With r²SCAN, we obtain for an In atom (bonded to 5 O; 2.33 Å from the defect) at interstitial H (charge -1; as a hydroxyl; nearest metals In at 2.3 Å, In at 2.5 Å, Zn at 2.5 Å, In at 2.6 Å and In at 2.8 Å) in amorphous indium gallium zinc oxide with an atomic ratio of In:Ga:Zn = 4:2:3 (remark: not checked against measurements; a learned potential made the glass; metals trap two of the electrons, and in HSE06 such forms are almost never as stable as charge +1; without the cell's charged background, about 0.2 eV higher per unit of positive charge; with the core hole its sign may differ) a ΔE$_{B}$(In 1s, initial state) with respect to the pristine-film In average of 0.34 eV and an initial-state indium 1s core-electron binding energy minus that of the same atom without the defect of 0.41 eV.
With PBE0-D3(BJ), we obtain for gaseous InMe3(CO) a μ of 1.18 D, a HOMO level of -6.87 eV, a theoretical frontier orbital energy gap of 5.34 eV, a zero-point energy (ZPE) of 293.8 kJ mol⁻¹, a S°_298 of 453 J/(mol K) and a harmonic ν̃ of the most intense IR band of 2261 1/cm.
With r²SCAN, we obtain for an O atom (bonded to 1 In and 2 Zn; to 1 In, 1 Ga and 2 Zn without the defect; 3.88 Å from the defect) at an O vacancy (charge 0; the missing O was bonded to 1 In, 1 Ga and 1 Zn; nearest metals In at 1.8 Å, Zn at 1.9 Å, Ga at 2.3 Å, In at 2.9 Å and In at 3.5 Å) in amorphous InGaZnO4 (remark: not checked against measurements; a learned potential made the glass; with the core hole its sign may differ) a ΔE$_{B}$(O 1s, initial state) with respect to the pristine-film O average of -0.15 eV and an initial-state oxygen 1s core-electron binding energy minus that of the same atom without the defect of -0.07 eV.
With a collision-limit estimate on ωB97M-V//PBE0-D3(BJ), we obtain for the gas-phase reaction NHBr2 → NBr2 + H (remark: not checked against measurements) a log10 of the upper limit to the high-pressure-limit rate constant (s⁻¹) at 200 °C of -22.2, a log10 of the upper limit to the high-pressure-limit rate constant (s⁻¹) at 300 °C of -15.4 and a log10 of the upper limit to the high-pressure-limit rate constant (s⁻¹) at 400 °C of -10.6.
With scalar-relativistic MP2, we obtain for a two-atom system of uncharged He and Rb in free space (ΔE = E$_{pair}$ − ΣE_atom, lowest electronic state identified) (remark: not checked against measurements) a two-body interaction energy at 1.3 Å separation of 9.744 eV, a two-body interaction energy at 1.4 Å separation of 6.959 eV, a two-body interaction energy at 1.5 Å separation of 4.943 eV, a two-body interaction energy at 1.6 Å separation of 3.498 eV, a two-body interaction energy at 1.8 Å separation of 1.752 eV and a two-body interaction energy at 2 Å separation of 0.899 eV.
Calculations on V$_\text{Mo}$-mediated Ge$_\text{Mo}$ diffusion in body-centered cubic Mo (path: the lowest for long-range travel) with GGA-PBEsol yield an activation energy for migration of 1.45 eV.
With r2SCAN+rVV10//rev-vdW-DF2, we obtain for the CH$_{2}$NH$_{2}$* → CH$_{2}$* + NH$_{2}$* step on ruthenium/silicon-terminated CsCl-type RuSi(110) (remark: not checked against measurements) an energy of reaction with all species adsorbed separately of 0.23 eV.
Calculations on the reaction HF(g) → HF(surface, split or whole) on AlN(10-10), with one NH2 on each top Al and one H on each top N, after adsorbing 6.5 HF per nm² (surface unit cell of 0.93 nm²) with r2SCAN+rVV10 (remark: not checked against measurements) yield a mean reaction energy between zero coverage and this coverage of -1.78 eV and a mean energy of reaction for raising the coverage from 4.3 per nm² to this value of -1.82 eV.
With r2SCAN+rVV10, we obtain for layered hexagonal (held flat) GaN (clamped to the wurtzite phase's (0001) plane at +2% biaxial strain) a volume per cation site of 22.09 Å³, a c/a of 1.500 and a mean of the two in-plane normal stresses (positive in tension) of -8.4 GPa.
Calculations on the gas-phase reaction HfF4 → HfF3 + F with a collision-limit estimate on ωB97M(2)//PBE0-D3(BJ) with Lindemann falloff (remark: not checked against measurements) yield an upper-limit log10 k (k in s⁻¹) at 300 °C with 100 Pa of N$_{2}$ as bath gas of -42.7.
With a collision-limit estimate on PBE0-D3(BJ), we obtain for the gas-phase reaction Ge(NH2)2(NMe2)2 → Ge(NH2)2(NMe2) + NMe2 (remark: not checked against measurements) a log10 of the upper limit to the high-pressure-limit rate constant (s⁻¹) at 200 °C of -11.1, a log10 of the upper limit to the high-pressure-limit rate constant (s⁻¹) at 300 °C of -5.6 and a log10 of the upper limit to the high-pressure-limit rate constant (s⁻¹) at 400 °C of -1.7.
With PBEsol on r2SCAN geometries, we obtain for an interstitial Mo in 42% H a-SiC:H (Fermi energy at midgap) (remark: not checked against measurements; the glass is a bond-switching model; no lower charge was tried) a most stable charge state of 0.00 e.
Calculations on one Ne atom in organosilicate glass (SiCOH) with one methyl group to three Si (modelled as Si30C10O55H30) (at one cell's bottleneck, in a ring of 9 Si and 9 O atoms, centred 2.15 Å from the nearest atom of the undisturbed glass, closest contact Ne to H 2.27 Å) with r2SCAN on r2SCAN+rVV10 geometries (remark: not checked against measurements; the glass is a bond-switching model) yield a permeation barrier (highest point on the lowest-barrier path through the glass, relative to the free gas) of 0.13 eV and an activation energy for diffusion, from the most stable site to the top of the easiest path through the glass of 0.18 eV.
With r2SCAN+rVV10, we obtain for the etch step *RuO3 + *O → RuO4(g) (the Ru is an adatom, and takes O from the terrace) on Ru(0001) with a terrace O coverage of 8.9 nm⁻² (surface unit cell of 1.01 nm²) (remark: not checked against measurements; a higher saddle may lie on the way; a lower path may exist) an E$_{act}$ of 1.13 eV, a barrier for the reverse step, starting from the adsorbed products of 0.03 eV and a max_(i<j) (E$_{j}$ − E$_{i}$) along the reaction path, including desorption of 4.33 eV.
Calculations on the band of the rock of CH3 bonded to Si (the 3rd highest in wavenumber of 4 such; one mode per cell) at the reacting site after the step N-H* + SiMe3(NMe2) → N-SiMe2(NMe2)* + CH4 on β-Si3N4(0001) with 6.0 NH2 and 6.0 NH per nm² (1.5 nm² cell) with r2SCAN+rVV10 (remark: not checked against measurements; the product may have lower forms) yield an IR intensity per cell with the field normal to the surface of 0.0 km/mol.
With r2SCAN+rVV10, we obtain for a free-standing rutile (P42/mnm) SnO$_{2}$(100) slab with 4 cation layers (unpassivated) (remark: not checked against measurements) an ECoN in cation layer 1 from the surface (mean of both sides) of 4.9 and an ECoN in cation layer 2 from the surface (mean of both sides) of 6.0.